Calculated properties

Ni0.5Mg0.5Ta2O6 (P42/mnm), random alloy; r²SCAN+U; mean separation between nearest-neighbor nickel and oxygen atoms: 2.09 Å; mean separation between nearest-neighbor magnesium and oxygen atoms: 2.09 Å
face-centered cubic platinum, Ag as a dilute alloying solute; r2SCAN (remark: it replaces Pt); solution energy E_sol (elemental solute reference): 0.07 eV; E_sol at the solubility limit: 0.23 eV; volume change of the host lattice: 1.2 Å³ per solute atom; strongest impurity–vacancy binding energy (vacancy on a neighbouring site): -0.07 eV